First-principles data

Calculations on PbMg(CO3)2 in R-3 with r2SCAN meta-GGA yield a D_calc of 5.02 g cm⁻³, a ΔE vs. competing phases of -2 meV/atom and a cohesive energy of 5.53 eV/atom.
Calculations on ZrBeP in P63/mmc (no spin) with r2SCAN meta-GGA yield a D_calc of 5.30 g cm⁻³, a cohesive energy of 5.18 eV/atom and a density of states at the Fermi energy of 0.47 per eV per atom.
Calculations on K6Na3Rh2O9 in P-1 with r2SCAN meta-GGA yield a D_calc of 3.25 g cm⁻³, a ΔE vs. competing phases of 55 meV/atom and a cohesive energy of 3.52 eV/atom.
Calculations on NaMgPd3Tl in P-6m2 with r2SCAN meta-GGA yield a D_calc of 7.75 g cm⁻³, a ΔE vs. competing phases of 110 meV/atom and a density of states at the Fermi energy of 0.35 per eV per atom.
Calculations on KSiB3 in R-3m with r2SCAN+rVV10 yield a D_calc of 2.58 g cm⁻³, a ΔE vs. competing phases of -26 meV/atom and a cohesive energy of 5.04 eV/atom.
Calculations on Sc4CuIn3 in Im-3m with DFT (PBE) yield a D_calc of 5.67 g cm⁻³, a ΔE vs. competing phases of 56 meV/atom, a cohesive energy of 3.73 eV/atom and a density of states at the Fermi energy of 0.96 per eV per atom.
With r2SCAN meta-GGA, we obtain for Ba2CuReO6 in Fm-3m a D_calc of 7.56 g cm⁻³, a ΔE vs. competing phases of -4 meV/atom and a cohesive energy of 5.50 eV/atom.
With DFT (PBE), we obtain for ErCuSn in P6_3mc a D_calc of 9.08 g cm⁻³, a ΔE vs. competing phases of -82 meV/atom and a density of states at the Fermi energy of 0.14 per eV per atom.
With r2SCAN meta-GGA, we obtain for CuZnO(PO4) in C2/m a D_calc of 4.27 g cm⁻³ and a cohesive energy of 4.51 eV/atom.
Calculations on NiGeTe in Pca2_1 with r2SCAN meta-GGA yield a D_calc of 7.71 g cm⁻³, a ΔE vs. competing phases of 76 meV/atom, a cohesive energy of 3.73 eV/atom and a density of states at the Fermi energy of 0.17 per eV per atom.
With r2SCAN+U, we obtain for Co3O2(BO3) in P2/m a D_calc of 5.36 g cm⁻³ and a ΔE vs. competing phases of 28 meV/atom.
Measurements on Li2MoO4 (R-3) find a density of 3.03 g/cm³ (single crystal). Calculations on Li2MoO4 in P21 with DFT (PBE) yield a D_calc of 2.14 g cm⁻³, a ΔE vs. competing phases of 37 meV/atom and a cohesive energy of 5.32 eV/atom.